CaIr2Al2 (P4/nmm) was studied in r2SCAN, where its real part of the dielectric function at 633 nm equals 0.38 and its absorptive part ε_2 of the complex permittivity for 633 nm light equals 21. Cs2KGaAs2 (Ibam) was studied in r2SCAN+rVV10, where its energy separation ΔE to the next valence band equals 0.06 eV.